DFT results

compound; symmetry; system; method; result; measured
AlB2-type TiB2; -; Ge on the Ti site, substitution level 1/8; GGA-PBEsol; density of states N(E) averaged over approximately EF ± 0.4 eV 0.230 states/eV per atom; -
AuCu3Al2; I41/amd; -; r²SCAN; density of states N(E) averaged over approximately EF ± 0.4 eV 0.217 states/eV per atom; -
RhAuCu2; P4/mmm; neutral Rh-on-Au antisite, 32-atom cell; r²SCAN; density of states N(E) averaged over approximately EF ± 0.4 eV 1.021 states/eV per atom; -
SrAuAs; P-6m2; Cu on the Au site (site 2 of 2), substitution level 1/12; r2SCAN+SOC; density of states N(E) averaged over approximately EF ± 0.4 eV 0.112 states/eV per atom; -
Nb5C4N; R-3m; O substituting for N, 1 in 4; GGA-PBEsol; density of states N(E) averaged over approximately EF ± 0.4 eV 0.378 states/eV per atom; -
Sn2Cr3Se8; C2/m; neutral Sn vacancy defect, 26-atom host supercell; MS0; "density of states N(E) averaged over approximately EF ± 0.4 eV 0.238 states/eV per atom; spin polarisation in the vicinity of the Fermi level 32.41 %; net spin magnetic moment per cell 15.2 μB; maximum site-projected spin moment 3.043 μB"; -
Ti2InN; P63/mmc; Zr substituting for Ti, 1 in 16; r²SCAN; density of states N(E) averaged over approximately EF ± 0.4 eV 0.507 states/eV per atom; -
VPtSe3Te; -; I on the Se site (site 3 of 3) in a sheet, 16.7% I-doped; r²SCAN; "density of states N(E) averaged over approximately EF ± 0.4 eV 0.296 states/eV per atom; spin polarisation in the vicinity of the Fermi level 29.01 %; net spin magnetic moment per cell 2.144 μB; maximum site-projected spin moment 1.330 μB"; -
CaPtP; P-6m2; Ag on the Pt site, 12.5% Ag-doped; HSE; density of states N(E) averaged over approximately EF ± 0.4 eV 0.296 states/eV per atom; -
CaIrSn; P31m; As on the Sn site, substitution level 1/9; GGA-PBEsol; density of states N(E) averaged over approximately EF ± 0.4 eV 0.482 states/eV per atom; -
Sc2PdAg; Fm-3m; -; optB88-vdW; density of states N(E) averaged over approximately EF ± 0.4 eV 0.862 states/eV per atom; -
Ag3BiTe4; C2/m; S substituting for Te (next to 4 Ag and 2 Bi), 1 in 12; GGA-PBEsol; density of states N(E) averaged over approximately EF ± 0.4 eV 0.431 states/eV per atom; -
V2MoRu3; P4/mmm; -; HSE; density of states N(E) averaged over approximately EF ± 0.4 eV 0.789 states/eV per atom; -
MnAu2; Pnma; Mo on the Mn site, substitution level 1/8; GGA-PBEsol; "density of states N(E) averaged over approximately EF ± 0.4 eV 0.553 states/eV per atom; spin polarisation in the vicinity of the Fermi level 5.55 %; net spin magnetic moment per cell 1.853 μB; maximum site-projected spin moment 3.951 μB"; -
Rh4Co4Hg4AlGa3; P-43m; -; SOGGA; "density of states N(E) averaged over approximately EF ± 0.4 eV 0.894 states/eV per atom; spin polarisation in the vicinity of the Fermi level -19.48 %; maximum site-projected spin moment 0.259 μB"; -
Au2InAl3; P-4m2; Ge substituting for In, 1 in 4; AM05; density of states N(E) averaged over approximately EF ± 0.4 eV 0.284 states/eV per atom; -
LaIrZn; P31m; -; vdW-DF; density of states N(E) averaged over approximately EF ± 0.4 eV 0.496 states/eV per atom; -
MgCu5; F-43m; Zn on the Mg site, substitution level 1/4; HSE; density of states N(E) averaged over approximately EF ± 0.4 eV 0.260 states/eV per atom; -
Ba6NO3F2; C2/m; -; DFT-LDA; density of states N(E) averaged over approximately EF ± 0.4 eV 0.189 states/eV per atom; -
MgNi4P2; P42/mnm; -; r2SCAN+SOC; density of states N(E) averaged over approximately EF ± 0.4 eV 0.512 states/eV per atom; -
CuSeO4; Pnma; -; r²SCAN; "density of states N(E) averaged over approximately EF ± 0.4 eV 0.042 states/eV per atom; spin polarisation in the vicinity of the Fermi level -96.79 %; maximum site-projected spin moment 0.729 μB"; ordered moment 0.9 μB (for Cu, 7.2 K)
TaSn3Se8; P-3m1; neutral Se on the Sn site (site 1 of 2), 36-atom host supercell; vdW-DF-C09; density of states N(E) averaged over approximately EF ± 0.4 eV 0.216 states/eV per atom; -
LaScRhSi2; I-4m2; neutral Rh on the Sc site, 25-atom host supercell; HSE03; density of states N(E) averaged over approximately EF ± 0.4 eV 0.331 states/eV per atom; -
BaPdZnAl; R3m; neutral Pd-on-Zn antisite, 32-atom cell; MS1; density of states N(E) averaged over approximately EF ± 0.4 eV 0.613 states/eV per atom; -